Simulation summary

With r²SCAN+rVV10, we obtain for Mg4Se3S [Pmm2] a ρ_calc of 3.03 g cm⁻³, an E_compound − E_competing phases of 36 meV per atom and an atomization energy per atom of 3.80 eV atom⁻¹.